Calculated properties

According to DFT-r2SCAN, an O atom (bonded to 1 In, 1 Ga and 1 Zn; 3.97 Å from the defect) at interstitial H (charge -1; as a hydroxyl; nearest metals Zn at 2.5 Å, In at 2.7 Å, Zn at 2.7 Å, Ga at 3.0 Å and Zn at 3.2 Å) in low-density amorphous InGaZnO4 (5.24 g/cm³) (remark: not checked against measurements; a learned potential made the glass; metals trap two of the electrons, and in HSE06 such forms are almost never as stable as charge +1; includes a lasting rearrangement of the glass; without the cell's charged background, about 0.2 eV higher per unit of positive charge; with the core hole its sign may differ) has an O 1s binding energy shift without final-state effects, relative to the O average in the defect-free film of 0.09 eV and an initial-state chemical shift of the O 1s XPS binding energy from the same atom's defect-free value of 0.12 eV.